{"formula": "monoclinic InGaBAlP₄", "sg": "Pm, No. 6", "xc": "r²SCAN", "remark": "without LO-TO splitting", "highest-frequency Γ mode without LO–TO splitting [cm⁻¹]": 623}
{"formula": "cubic sodium yttrium ruthenium hydride NaYRuH₆", "sg": "F4̄3m, No. 216", "xc": "r²SCAN", "remark": "without LO-TO splitting", "highest-frequency Γ mode without LO–TO splitting [cm⁻¹]": 1893}
{"formula": "TiRh4Al3", "sg": "I4/mmm", "xc": "HSE06", "remark": "without LO-TO splitting", "highest-frequency Γ mode without LO–TO splitting [cm⁻¹]": 376}
{"formula": "tetragonal LiCa₂PO", "sg": "P4/mmm, No. 123", "xc": "MACE-MPA-0 (machine-learned potential)", "remark": "without LO-TO splitting", "highest-frequency Γ mode without LO–TO splitting [cm⁻¹]": 524}
{"formula": "tetragonal AgIn₂PSe₂", "sg": "I4̄m2, No. 119", "case": "-0.5% biaxial strain in the (001) plane", "xc": "r²SCAN", "remark": "without LO-TO splitting", "highest-frequency Γ mode without LO–TO splitting [cm⁻¹]": 316}
{"formula": "ilmenite-type ZnSnO₃", "sg": "R3̄, No. 148", "case": "+3.6% uniaxial strain along [0001]", "xc": "PET-MAD-S 1.6 (machine-learned potential)", "remark": "without LO-TO splitting", "highest-frequency Γ mode without LO–TO splitting [cm⁻¹]": 617}
{"formula": "Hf3CO2", "sg": "Immm", "case": "-2% biaxial strain in the (001) plane", "xc": "r²SCAN", "remark": "without LO-TO splitting", "highest-frequency Γ mode without LO–TO splitting [cm⁻¹]": 729}
{"formula": "orthorhombic intermetallic VPd", "sg": "Pmma, No. 51", "case": "-0.75% uniaxial strain along [100]", "xc": "HSE12", "remark": "without LO-TO splitting", "highest-frequency Γ mode without LO–TO splitting [cm⁻¹]": 233}